Calculated properties

Task: estimate the r²SCAN result for an In atom (bonded to 5 O; 3.20 Å from the defect) at an O vacancy (charge 0; the missing O was bonded to 2 Ga and 1 Zn; nearest metals In at 2.1 Å, Zn at 2.1 Å, Ga at 2.2 Å, Ga at 2.9 Å and In at 3.2 Å) in amorphous InGaZnO4 (remark: not checked against measurements; a learned potential made the glass; with the core hole its sign may differ).
Answer: In 1s binding energy shift in the initial-state approximation, relative to the In mean in the pristine film 0.17 eV and initial-state contribution to the In 1s binding energy shift, referenced to the same atom with no defect present 0.01 eV